DFT results

Q: What does DFT-HSE06 give for tetragonal ordered Cd₀.₅Hg₀.₅S (space group I4̄2d) ((100)-plane biaxial strain: +1.5%) (remark: without LO-TO splitting)?
A: The ω_max(Γ) is 282 cm^-1.

Q: What does rev-vdW-DF2 give for 1T-tin diselenide ((0001)-plane biaxial strain: +3%) (remark: without LO-TO splitting)?
A: The ω_max(Γ) is 218 cm^-1.

Q: What does PET-OMAD-S (machine-learned potential) give for chalcopyrite silver aluminum sulfide (remark: without LO-TO splitting)?
A: The ω_max(Γ) is 433 cm^-1.

Task: estimate the DFT-r2SCAN result for cubic Sc₃SiC (space group Pm3̄m) (remark: without LO-TO splitting).
Answer: ω_max(Γ) 561 cm^-1

Task: estimate the DFT-HSE06 result for monoclinic InGaAl₂N₄ (space group C2/m) (P = 4 GPa) (remark: without LO-TO splitting).
Answer: ω_max(Γ) 732 cm^-1

Task: estimate the DFT-PBEsol result for Ge3SSe2 (space group C2/c) (remark: without LO-TO splitting).
Answer: ω_max(Γ) 190 cm^-1

Task: estimate the DFT-r2SCAN result for tetragonal V₄GaGe (space group P4/mmm) (+2% (001) biaxial strain, out-of-plane dimension fixed) (remark: without LO-TO splitting).
Answer: ω_max(Γ) 321 cm^-1

Q: What does DFT-PBEsol give for monoclinic MgCdZn₂Se₂S₂ (space group C2) (-2.25% (001) biaxial strain, out-of-plane dimension fixed) (remark: without LO-TO splitting)?
A: The ω_max(Γ) is 385 cm^-1.

Q: What does DFT-HSE06 give for tetragonal Mg₂Zr₂Li (space group I4/mmm) (remark: doubtful: it relaxed to a cell whose proportions differ from the given one's by over 8%; without LO-TO splitting)?
A: The ω_max(Γ) is 435 cm^-1.

Q: What does MACE-MPA-0 (machine-learned potential) give for orthorhombic Ni₄GaAlSn₂ (space group Pmmm) (remark: without LO-TO splitting)?
A: The ω_max(Γ) is 278 cm^-1.

Task: estimate the DFT-PBEsol result for matlockite-type PbFI (remark: without LO-TO splitting).
Answer: ω_max(Γ) 266 cm^-1

Q: What does MACE-MPA-0 (machine-learned potential) give for tetragonal ZrAlSe (space group P4/nmm) (remark: without LO-TO splitting)?
A: The ω_max(Γ) is 309 cm^-1.

Q: What does DFT-r2SCAN give for trigonal HgZn₃Se₂Te₂ (space group P3m1) (+3% axial strain in the [112̄0] direction) (remark: without LO-TO splitting)?
A: The ω_max(Γ) is 215 cm^-1.

Q: What does DFT-r2SCAN give for rhombohedral MgB₂GeO₆ (space group R3̄) ((112̄0)-plane biaxial strain: +4.5%) (remark: without LO-TO splitting)?
A: The ω_max(Γ) is 1235 cm^-1.

Task: estimate the GFN1-xTB (tight binding) result for Pb2SeTe (space group R-3m) (+3% biaxial strain in the (0001) plane) (remark: without LO-TO splitting).
Answer: ω_max(Γ) 178 cm^-1

Task: estimate the PET-MAD-S 1.6 (machine-learned potential) result for monoclinic MgRhZn (space group Pm) (remark: doubtful; without LO-TO splitting).
Answer: ω_max(Γ) 321 cm^-1

Task: estimate the DFT-r2SCAN result for hexagonal SrPdSb (space group P6̄m2) (+1% axial strain in the [11̄00] direction) (remark: without LO-TO splitting).
Answer: ω_max(Γ) 189 cm^-1

Task: estimate the N12 result for tetragonal VGeSb (space group I4mm) (lattice fixed to that of VGeAs) (remark: without LO-TO splitting).
Answer: ω_max(Γ) 305 cm^-1

Q: What does EAM (force field) give for tetragonal MgZr₃ (space group I4/mmm) (remark: without LO-TO splitting)?
A: The ω_max(Γ) is 300 cm^-1.

Q: What does DFT-PBEsol give for tetragonal YInAl₂N₄ (space group I4̄) (remark: without LO-TO splitting)?
A: The ω_max(Γ) is 673 cm^-1.

Task: estimate the PET-MAD-S 1.6 (machine-learned potential) result for rhombohedral KSbTe₂ (space group R3m) (remark: without LO-TO splitting).
Answer: ω_max(Γ) 149 cm^-1

Task: estimate the DFT-PBEsol result for trigonal Rh₂CuAl₃ (space group P3̄m1) (remark: without LO-TO splitting).
Answer: ω_max(Γ) 322 cm^-1

Q: What does DFT-PBEsol give for Nb2GaC MAX phase (space group P63/mmc) (+1.5% biaxial strain in the (0001) plane) (remark: without LO-TO splitting)?
A: The ω_max(Γ) is 641 cm^-1.

Q: What does PET-OMat-S (machine-learned potential) give for tetragonal Nb₃Pt₂ (space group I4/mmm) (remark: without LO-TO splitting)?
A: The ω_max(Γ) is 229 cm^-1.